Calculated properties

Task: estimate the HSE06 result for ScZn2 (space group P6/mmm).
Answer: density of states within about 0.2 eV of the Fermi level 0.507 states/eV per atom and mean Fermi velocity 6.077 10⁵ m/s

Task: estimate the MACE-MPA-0 (machine-learned potential) result for tetragonal NbMo4Pt2Ru (space group P-4m2).
Answer: volume 16.0 Å³/atom

Task: estimate the r2SCAN result for hexagonal SrCu3Zn2 (space group P6/mmm) (using the SrRh3Zn2 cell parameters).
Answer: mean distance to the nearest neighbour 2.651 Å and mean distance from the Cu site to its 8 nearest neighbours 2.648 Å

Task: estimate the PBEsol+DMFT result for hexagonal Pd3Ni3Ge2Si (space group P-62m).
Answer: largest lasting moment of a d shell in the paramagnet 0.000 μB, largest instantaneous moment of a d shell 0.960 μB and mass enhancement of the quasiparticles 1.137